r2SCAN predicts that Sr$_{3}$Rh$_{4}$Pb$_{13}$ (Pm$\bar{3}$n, cubic) has a Sr 4d projected DOS at the Fermi level (states/eV per Sr atom) of 0.29, a Rh 4d projected DOS at the Fermi level (states/eV per Rh atom) of 0.52, a Pb 6s projected DOS at the Fermi level (states/eV per Pb atom) of 0.075 and a Pb 6p projected DOS at the Fermi level (states/eV per Pb atom) of 0.38.
r2SCAN+U+rVV10 gives Cs3Cu2CdBr9 (P-3m1) a Cu 3d projected DOS at the Fermi level (states/eV per Cu atom) of 0.57, a Cd 4d projected DOS at the Fermi level (states/eV per Cd atom) of 0.026 and a Br 4p projected DOS at the Fermi level (states/eV per Br atom) of 0.32.
r2SCAN predicts that Pd$_{4}$SbTe (Cmc2$_{1}$, orthorhombic) has a Pd 4d projected DOS at the Fermi level (states/eV per Pd atom) of 0.24, a Sb 5s projected DOS at the Fermi level (states/eV per Sb atom) of 0.086, a Sb 5p projected DOS at the Fermi level (states/eV per Sb atom) of 0.30, a Te 5s projected DOS at the Fermi level (states/eV per Te atom) of 0.032 and a Te 5p projected DOS at the Fermi level (states/eV per Te atom) of 0.54.
r2SCAN gives SmCuSn (P6$_{3}$/mmc, hexagonal) a Sm 5d projected DOS at the Fermi level (states/eV per Sm atom) of 0.51, a Cu 3d projected DOS at the Fermi level (states/eV per Cu atom) of 0.072, a Sn 5s projected DOS at the Fermi level (states/eV per Sn atom) of 0.005 and a Sn 5p projected DOS at the Fermi level (states/eV per Sn atom) of 0.13.
r2SCAN gives Sc2Pd8As (P4/mmm) a Sc 3d projected DOS at the Fermi level (states/eV per Sc atom) of 0.16, a Pd 4d projected DOS at the Fermi level (states/eV per Pd atom) of 0.10, an As 4s projected DOS at the Fermi level (states/eV per As atom) of 0.011 and an As 4p projected DOS at the Fermi level (states/eV per As atom) of 0.39.
r2SCAN predicts that Gd$_{3}$NiSi$_{2}$ (Pnma, orthorhombic) has a Gd 5d projected DOS at the Fermi level (states/eV per Gd atom) of 0.51, a Gd 4f projected DOS at the Fermi level (states/eV per Gd atom) of 0.016, a Ni 3d projected DOS at the Fermi level (states/eV per Ni atom) of 0.50 and a Si 3p projected DOS at the Fermi level (states/eV per Si atom) of 0.25.
r2SCAN gives ordered Sr$_{2.5}$Ca$_{0.5}$Ag (Immm, orthorhombic) a Sr 4d projected DOS at the Fermi level (states/eV per Sr atom) of 0.72, a Ca 3d projected DOS at the Fermi level (states/eV per Ca atom) of 0.58 and an Ag 4d projected DOS at the Fermi level (states/eV per Ag atom) of 0.020.
r2SCAN predicts that Zr6MoIn (R-3) has a Zr 4d projected DOS at the Fermi level (states/eV per Zr atom) of 0.98, a Mo 4d projected DOS at the Fermi level (states/eV per Mo atom) of 0.79, an In 5s projected DOS at the Fermi level (states/eV per In atom) of 0.028 and an In 5p projected DOS at the Fermi level (states/eV per In atom) of 0.22.
r2SCAN gives NbPd$_{4}$Pt$_{4}$ (I4/mmm, tetragonal) a Nb 4d projected DOS at the Fermi level (states/eV per Nb atom) of 0.32, a Pd 4d projected DOS at the Fermi level (states/eV per Pd atom) of 0.92 and a Pt 5d projected DOS at the Fermi level (states/eV per Pt atom) of 0.96.
r2SCAN gives Y$_{2}$Fe$_{2}$Al$_{2}$C (C2/m, monoclinic) an Y 4d projected DOS at the Fermi level (states/eV per Y atom) of 0.46, a Fe 3d projected DOS at the Fermi level (states/eV per Fe atom) of 0.52, an Al 3p projected DOS at the Fermi level (states/eV per Al atom) of 0.29 and a C 2p projected DOS at the Fermi level (states/eV per C atom) of 0.12.
r2SCAN predicts that ordered Hf$_{0.5}$Zr$_{1.5}$Sb (P$\bar{4}$m2, tetragonal) has a Hf 5d projected DOS at the Fermi level (states/eV per Hf atom) of 0.73, a Zr 4d projected DOS at the Fermi level (states/eV per Zr atom) of 0.83, a Sb 5s projected DOS at the Fermi level (states/eV per Sb atom) of 0.009 and a Sb 5p projected DOS at the Fermi level (states/eV per Sb atom) of 0.072.
r2SCAN predicts that Ti3Rh4In (Pmma) has a Ti 3d projected DOS at the Fermi level (states/eV per Ti atom) of 1.15, a Rh 4d projected DOS at the Fermi level (states/eV per Rh atom) of 0.56, an In 5s projected DOS at the Fermi level (states/eV per In atom) of 0.026 and an In 5p projected DOS at the Fermi level (states/eV per In atom) of 0.25.
r2SCAN predicts that La$_{8}$RuAl$_{2}$ (C2/m, monoclinic) has a La 5d projected DOS at the Fermi level (states/eV per La atom) of 0.80, a La 4f projected DOS at the Fermi level (states/eV per La atom) of 0.096, a Ru 4d projected DOS at the Fermi level (states/eV per Ru atom) of 0.38 and an Al 3p projected DOS at the Fermi level (states/eV per Al atom) of 0.19.
r2SCAN+rVV10 predicts that Pd$_{2}$VSe$_{6}$ (C2/m, monoclinic) has a Pd 4d projected DOS at the Fermi level (states/eV per Pd atom) of 0.10, a V 3d projected DOS at the Fermi level (states/eV per V atom) of 1.26 and a Se 4p projected DOS at the Fermi level (states/eV per Se atom) of 0.30.
r2SCAN predicts that Ti12IrIn3 (P4/mmm) has a Ti 3d projected DOS at the Fermi level (states/eV per Ti atom) of 0.86, an Ir 5d projected DOS at the Fermi level (states/eV per Ir atom) of 0.25, an In 5s projected DOS at the Fermi level (states/eV per In atom) of 0.014 and an In 5p projected DOS at the Fermi level (states/eV per In atom) of 0.17.
r2SCAN gives La3Ga3Al2 (Cmcm) a La 5d projected DOS at the Fermi level (states/eV per La atom) of 0.58, a La 4f projected DOS at the Fermi level (states/eV per La atom) of 0.063, a Ga 4s projected DOS at the Fermi level (states/eV per Ga atom) of 0.025, a Ga 4p projected DOS at the Fermi level (states/eV per Ga atom) of 0.26 and an Al 3p projected DOS at the Fermi level (states/eV per Al atom) of 0.11.
r2SCAN gives CuZn$_{2}$Ga$_{8}$ (P4/mmm, tetragonal) a Cu 3d projected DOS at the Fermi level (states/eV per Cu atom) of 0.13, a Zn 3d projected DOS at the Fermi level (states/eV per Zn atom) of 0.011, a Ga 4s projected DOS at the Fermi level (states/eV per Ga atom) of 0.12 and a Ga 4p projected DOS at the Fermi level (states/eV per Ga atom) of 0.27.
r2SCAN+rVV10 gives La$_{3}$PtNTe (P2$_{1}$/m, monoclinic) a La 5d projected DOS at the Fermi level (states/eV per La atom) of 0.35, a La 4f projected DOS at the Fermi level (states/eV per La atom) of 0.030, a Pt 5d projected DOS at the Fermi level (states/eV per Pt atom) of 0.042, a N 2p projected DOS at the Fermi level (states/eV per N atom) of 0.030, a Te 5s projected DOS at the Fermi level (states/eV per Te atom) of 0.007 and a Te 5p projected DOS at the Fermi level (states/eV per Te atom) of 0.078.
r2SCAN predicts that ordered RuGa$_{0.75}$Al$_{0.25}$ (Pmmm, orthorhombic) has a Ru 4d projected DOS at the Fermi level (states/eV per Ru atom) of 1.48, a Ga 4s projected DOS at the Fermi level (states/eV per Ga atom) of 0.008, a Ga 4p projected DOS at the Fermi level (states/eV per Ga atom) of 0.13 and an Al 3p projected DOS at the Fermi level (states/eV per Al atom) of 0.14.
r2SCAN gives ZrAuGaSn (Pmmm) a Zr 4d projected DOS at the Fermi level (states/eV per Zr atom) of 0.73, an Au 5d projected DOS at the Fermi level (states/eV per Au atom) of 0.10, a Ga 4s projected DOS at the Fermi level (states/eV per Ga atom) of 0.073, a Ga 4p projected DOS at the Fermi level (states/eV per Ga atom) of 0.19, a Sn 5s projected DOS at the Fermi level (states/eV per Sn atom) of 0.040 and a Sn 5p projected DOS at the Fermi level (states/eV per Sn atom) of 0.28.
r2SCAN predicts that Ca$_{4}$Mg$_{3}$Ir$_{2}$ (C2/m, monoclinic) has a Ca 3d projected DOS at the Fermi level (states/eV per Ca atom) of 0.45 and an Ir 5d projected DOS at the Fermi level (states/eV per Ir atom) of 0.32.
r2SCAN predicts that Y$_{2}$ZrPd$_{5}$Al$_{2}$ (P4/mbm, tetragonal) has an Y 4d projected DOS at the Fermi level (states/eV per Y atom) of 0.75, a Zr 4d projected DOS at the Fermi level (states/eV per Zr atom) of 0.90, a Pd 4d projected DOS at the Fermi level (states/eV per Pd atom) of 0.23 and an Al 3p projected DOS at the Fermi level (states/eV per Al atom) of 0.44.
r2SCAN predicts that Sc$_{8}$Ge$_{3}$AsTe$_{4}$ (R$\bar{3}$m, rhombohedral) has a Te 5p projected DOS at the Fermi level (states/eV per Te atom) of 0.047.
r2SCAN+rVV10 gives La3SnTe2 (C2/c) a La 5d projected DOS at the Fermi level (states/eV per La atom) of 0.52, a La 4f projected DOS at the Fermi level (states/eV per La atom) of 0.094, a Sn 5s projected DOS at the Fermi level (states/eV per Sn atom) of 0.003, a Sn 5p projected DOS at the Fermi level (states/eV per Sn atom) of 0.16, a Te 5s projected DOS at the Fermi level (states/eV per Te atom) of 0.002 and a Te 5p projected DOS at the Fermi level (states/eV per Te atom) of 0.051.
r2SCAN gives Ti$_{2}$Cu$_{2}$In (P4/mbm, tetragonal) a Ti 3d projected DOS at the Fermi level (states/eV per Ti atom) of 0.44, a Cu 3d projected DOS at the Fermi level (states/eV per Cu atom) of 0.046, an In 5s projected DOS at the Fermi level (states/eV per In atom) of 0.015 and an In 5p projected DOS at the Fermi level (states/eV per In atom) of 0.081.
r2SCAN+U gives Mn2Cm2O7 (Fd-3m) a Mn 3d projected DOS at the Fermi level (states/eV per Mn atom) of 0.020, a N_6d(E$_{F}$) of curium in states/(eV·Cm atom) of 0.003, a N_5f(E$_{F}$) of curium in states/(eV·Cm atom) of 0.042 and an O 2p projected DOS at the Fermi level (states/eV per O atom) of 0.010.
r2SCAN predicts that MgPd$_{8}$Cu$_{2}$ (C2/m, monoclinic) has a Pd 4d projected DOS at the Fermi level (states/eV per Pd atom) of 1.13 and a Cu 3d projected DOS at the Fermi level (states/eV per Cu atom) of 0.30.
r2SCAN gives NiCu (Pmmn, orthorhombic) a Ni 3d projected DOS at the Fermi level (states/eV per Ni atom) of 1.43 and a Cu 3d projected DOS at the Fermi level (states/eV per Cu atom) of 0.15.
r2SCAN gives Y2AgSn (Amm2) an Y 4d projected DOS at the Fermi level (states/eV per Y atom) of 0.74, an Ag 4d projected DOS at the Fermi level (states/eV per Ag atom) of 0.052, a Sn 5s projected DOS at the Fermi level (states/eV per Sn atom) of 0.007 and a Sn 5p projected DOS at the Fermi level (states/eV per Sn atom) of 0.11.
r2SCAN predicts that TaCo5 (Cmmm) has a Ta 5d projected DOS at the Fermi level (states/eV per Ta atom) of 0.28 and a Co 3d projected DOS at the Fermi level (states/eV per Co atom) of 0.57.
r2SCAN gives CaBe2Ge2-type Ir2TbSi2 a Tb 5d projected DOS at the Fermi level (states/eV per Tb atom) of 0.63, an Ir 5d projected DOS at the Fermi level (states/eV per Ir atom) of 0.35 and a Si 3p projected DOS at the Fermi level (states/eV per Si atom) of 0.31.
r2SCAN predicts that Ba2PdSi3 (Fmmm) has a Ba 5d projected DOS at the Fermi level (states/eV per Ba atom) of 0.56, a Pd 4d projected DOS at the Fermi level (states/eV per Pd atom) of 0.34 and a Si 3p projected DOS at the Fermi level (states/eV per Si atom) of 0.59.